ZrTi3 in P6_3/mmc, No. 194, (0001)-oriented surface, 7.0 Å film by PBEsol → theoretical band gap 0.00 eV; vs observed: bulk Ti0.75Zr0.25 (alloy, α (hcp), P63/mmc): band gap 0 eV (a metal, no gap)
InSb (indium monoantimonide) in Pmmn, No. 59, (010)-oriented surface, 11.7 Å film by LDA → theoretical band gap 0.00 eV; vs observed: bulk InSb (F-43m): band gap 0.17 eV (298 K, direct)